{"compound": "cubic TiSiO₄", "space_group": "F4̄3m", "method": "PBE", "lowest optical phonon at the zone centre (negative if imaginary) [cm⁻¹]": 22.93, "mean electronic relative permittivity": 2.600, "long-wavelength refractive index (mean over directions)": 1.612, "birefringence (extraordinary less ordinary index)": 0.000}
{"compound": "Zr3TiS8", "system": "sheet, on the lattice of HfZr3S8", "method": "r2SCAN", "ionization energy [eV]": 6.75}
{"compound": "hexagonal WHfN₂", "space_group": "P6̄m2", "system": "4 GPa", "method": "r2SCAN", "volume [Å³/atom]": 10.7}
{"compound": "TaSe₂", "system": "2D form, +0.75% uniaxial strain along the shortest lattice vector", "method": "MACE-MPA-0 (machine-learned potential)", "energy relative to the unstrained cell [meV/atom]": 0.416, "uniaxial stress, positive in tension [N/m]": 0.506}